Calculated properties

With LAK on r2SCAN geometries, we obtain for an O atom (bonded to 1 In, 2 Ga and 1 Zn; 3.67 Å from the defect) at interstitial H (charge -1; as H on metal; nearest metals Zn at 1.7 Å, In at 1.8 Å, Ga at 3.0 Å, Zn at 3.0 Å and Ga at 3.5 Å) in amorphous InGaZnO4 quenched at 270 K/ps (remark: such values missed their lab check; a learned potential made the glass; usually not the lowest form at this charge) a NQCC C_Q for ¹⁷O of 3.21 MHz. With LAK on r2SCAN geometries, we obtain for an O atom (bonded to 2 In, 1 Ga and 1 Zn; 2.93 Å from the defect) at an O vacancy holding one H (charge +1; as H on metal; the missing O was bonded to 3 In; nearest metals In at 2.1 Å, In at 2.2 Å, In at 2.6 Å, Zn at 3.3 Å and Zn at 3.5 Å) in amorphous oxide with a metal composition of In:Ga:Zn = 3:1:2 (remark: such values missed their lab check; a learned potential made the glass) a NQCC C_Q for ¹⁷O of -1.78 MHz.